## clean TiN(100), HfCl4 adsorbed on a full inhibitor layer of trimethoxy(propyl)silane (bound by Si(nPr)(OMe)3 → SiC5H13O2* + CH3O*; 1.7 per nm²), 1.78 nm² cell
optB88-vdW//r2SCAN+rVV10 results
remark: not checked against measurements; its electronic state is in doubt
molecular E$_{ads}$, negative for exothermic adsorption: -0.65 eV

## W(110) (clean surface), MoCl5 adsorbed on a full inhibitor layer of hexafluoroacetylacetone (enol) (bound by Hhfac → C5HO2F6* + ½ H2; 2.0 per nm²), less one molecule per cell,, 1.48 nm² cell
rev-vdW-DF2//r2SCAN+rVV10 results
remark: not checked against measurements
molecular E$_{ads}$, negative for exothermic adsorption: -5.19 eV

## β-phase Si$_3$N$_4$(0001) covered by 6.0 OH and 6.0 NH per nm², bis(cyclopentadienyl)dihydridomolybdenum adsorbed, 1.50 nm² cell
HSE06-D3(BJ)//r2SCAN+rVV10 results
remark: not checked against measurements; the slab has a lower form
molecular E$_{ads}$, negative for exothermic adsorption: -0.93 eV

## amorphous SiO$_2$ with 4.1 OH/nm², tricarbonyl(cycloheptatriene)molybdenum adsorbed on a full inhibitor layer of trimethoxy(propyl)silane (bound by Si(nPr)(OMe)3 + H* → SiC5H13O2* + CH4O; 2.8 per nm²), 1.45 nm² cell
HSE06-D3(BJ)//r2SCAN+rVV10 results
remark: not checked against measurements; one patch of a glass that a learned potential made; the slab has a lower form
molecular E$_{ads}$, negative for exothermic adsorption: -0.63 eV

## amorphous HfO$_2$ with 6.7 OH/nm², tetrakis(tert-butoxo)hafnium adsorbed on a full inhibitor layer of butylphosphonic acid (bound by BuPO3H2 + OH* → PC4H10O3* + H2O; 3.3 per nm²), less one molecule per cell,, 1.19 nm² cell
optB88-vdW//r2SCAN+rVV10 results
remark: not checked against measurements; crowded by its periodic images; one patch of a glass that a learned potential made
molecular E$_{ads}$, negative for exothermic adsorption: -1.69 eV

## bare Mo(110), tricarbonyl(cycloheptatriene)molybdenum adsorbed on a full inhibitor layer of trimethoxy(propyl)silane (bound by Si(nPr)(OMe)3 → SiC5H13O2* + CH2O* + ½ H2; 2.0 per nm²), less one molecule per cell,, 1.54 nm² cell
rev-vdW-DF2//r2SCAN+rVV10 results
remark: not checked against measurements; a structure isn't fully relaxed
molecular E$_{ads}$, negative for exothermic adsorption: -2.06 eV

## model of the native oxide film on cobalt, wurtzite CoO(0001) with bridging OH at a surface density of 5.7 nm⁻², butanethiol adsorbed, 1.40 nm² cell
r2SCAN+rVV10 results
remark: not checked against measurements; includes a rearrangement of the surface
molecular E$_{ads}$, negative for exothermic adsorption: -1.12 eV

## amorphous Al$_2$O$_3$ with 7.2 OH/nm², tricarbonyl(trimethylenemethane)ruthenium adsorbed on a full inhibitor layer of (dimethylamino)trimethylsilane (bound by SiMe3(NMe2) + H* → SiC3H9* + C2H7N; 2.7 per nm²), 1.11 nm² cell
r2SCAN+rVV10 results
remark: not checked against measurements; one patch of a glass that a learned potential made; the slab has a lower form
molecular E$_{ads}$, negative for exothermic adsorption: -0.67 eV